Formula, Symmetry, Theory, Calculated E_gap [eV]
BaGe, Cmcm, r²SCAN+rVV10, 0.0
Li3ZnGa2AlS7, P1, HSE06, 3.9
Ba2GaNbO6, P63/mmc, r2SCAN, 2.4
monoclinic Na2Si7As6, "P21/m, no. 11", r²SCAN+rVV10, 0.8